Simulation summary

M'-YTaO4 [P2/c] by TASK -> median of the energy distribution of optical transitions 10.36 eV
HfVGa [P4/nmm], (100) surface, 3.7 Å film by r²SCAN -> ⟨dNN⟩ 2.566 angstrom, slab thickness d between the centres of the outermost atoms 2.293 angstrom, minimum distance between any two atoms 2.420 angstrom
RuNi4Al5 [P4/mmm] by GGA-PBEsol -> stiffness matrix element C33 257.6 GPa, stiffness matrix element C44 121.8 GPa, Poisson's ratio (Hill) 0.290, polycrystalline longitudinal sound velocity 6.769 km/s, transverse acoustic velocity vT in polycrystalline form 3.679 km/s, θD from elastic constants 532.8 K
Sc2Pd3Al (10-10) [P-3m1], film thickness 7.8 Å by r²SCAN -> electron work function 3.80 eV
TbAg2Si2 [I4/mmm] by mBEEF -> computed bandgap 0.00 eV
PdF4 [I41md], Au-on-Pd substitution, 1 of 8 replaced by PET-OMat-S (machine-learned potential) -> substitutional energy 1.71 eV
Pt5Se7Te3 [Cm], sheet, 2 layers by mBEEF (remark: doubtful) -> CBM depth below vacuum 5.23 eV
SrHfPt (1 0 0) [P4/nmm], film thickness 9.3 Å by r²SCAN -> electron work function 3.07 eV
La3PdZn [C2/m], (110) surface, 10.4 Å film by GGA-PBEsol -> specific surface energy 1.00 J/m2
Nb3V3IrAu [R3] by HSE -> V/N 15.5 Å3/atom
Rh3Ni (1 1 0) [Pmmm], film thickness 6.5 Å by v2-sregTM -> total magnetic moment per atom 0.39 μB/atom
BaZrIr (1 0 0) [P4/nmm], film thickness 7.0 Å by r²SCAN -> ⟨dNN⟩ 2.884 angstrom, slab thickness d between the centres of the outermost atoms 5.208 angstrom, minimum distance between any two atoms 2.516 angstrom
ordered InSbSe0.5Te2.5 [Cm], neutral In self-interstitial, 30 atoms per supercell, pure elements as reference by r²SCAN (remark: doubtful: it includes the strain energy of another functional's geometry) -> energy of formation 0.80 eV
Ca2Mg3Ag [P63/mmc], Pb-on-Ag substitution, 1 of 6 replaced by r²SCAN -> electronic density of states near the Fermi level (within about 0.4 eV) 0.556 states/eV per atom
NbCo4Al [F-43m], Zn-on-Al substitution, 1 of 4 replaced by HSE -> electronic density of states near the Fermi level (within about 0.4 eV) 0.362 states/eV per atom, degree of spin polarisation around EF -24.57 %, net μ_spin per cell 24.29 μB, largest single-site spin moment (m_max) 1.984 μB
ZnGeSbAs [I212121] by MACE-MPA-0 (machine-learned potential) -> GH 19.70 GPa, Hill Young's modulus EH 52.52 GPa, ω_max(Γ) of the simulation cell 223.8 1/cm, E_mix (ref. ZnGeAs2 and ZnGeSb2, both I-42d) 20.40 meV/atom, Poisson's ratio (Hill) 0.333, polycrystalline longitudinal sound velocity 3.863 km/s